{"compound": "hafnon (HfSiO4)", "system": "P_Si center, in the q = +1 charge state", "method": "DFT-r2SCAN", "q_Bader(O) averaged over 4 atoms 1.5 Å from the defect center [e]": -1.48, "q_Bader(Hf) averaged over 2 atoms 3.0 Å from the defect center [e]": 2.74, "q_Bader(O) averaged over 4 atoms 3.3 Å from the defect center [e]": -1.48, "q_Bader(O) averaged over 5 atoms 3.5 Å from the defect center [e]": -1.48, "net Bader charge of one silicon atom located 3.6 Å from the centre of the defect [e]": 3.19, "q_Bader(Hf) averaged over 2 atoms 3.7 Å from the defect center [e]": 2.74}
{"compound": "acetylacetone (enol) adsorbed on a free monolayer of WS2", "system": "coverage 0.72 per nm², intact", "method": "HSE06-D3//r²SCAN+rVV10", "remark": "not checked against measurements", "adsorption energy, negative when adsorption is favourable [eV]": -0.73}
{"compound": "the gas-phase ion-pair formation e⁻ + IrCp(CO)(CNMe) → IrCp(CNMe)⁻ + CO⁺ + e⁻", "system": "CNMe: methyl isocyanide", "method": "ωB97M-V//ωB97X-D3(BJ)", "remark": "not checked against measurements", "thermochemical threshold Eth(0 K) [eV]": 15.75}
{"compound": "bare Cu(111) surface", "system": "reaction Hf(NMe2)4 → Hf(NMe2)3* + NMe2* (Hf(NMe2)4 = tetrakis(dimethylamido)hafnium) at a full inhibitor layer of diethyl sulfide (bound by Et2S → C4H9S* + ½ H2; 2.7 per nm²), less one molecule per cell,, supercell area 1.48 nm², p_gas = 10 Pa", "method": "transition-state theory on optB88-vdW//r²SCAN+rVV10", "remark": "not checked against measurements; an unconfirmed saddle; the inhibitors move aside, over an unknown barrier; with estimated vibrations", "log10 of the surface reaction rate constant relative to the adsorbed state, k in s⁻¹, T = 250 °C": -2.5}